DFT results

We ran GW (G₀W₀@PBEsol) on wurtzite cadmium sulfide and found that its calculated Eg is 1.99 eV. Experimentally, it has a band gap of 2.41 eV (wurtzite, direct).

When Si2GeO6 (space group C222) (under biaxial strain of -1% in the (010) plane) is calculated with LDA, the calculated minimum direct band gap is 4.506 eV.